Calculated properties

Crystal & Symmetry & Method & Remark & Mixing enthalpy with respect to P4/nmm SrRuP and P4/nmm CaRuP [meV/atom] \\
\hline
SrCa$_{3}$Ru$_{4}$P$_{4}$ & I4mm & optB88-vdW & doubtful: the cell and its end members may not have kept one structure & 16.25 \\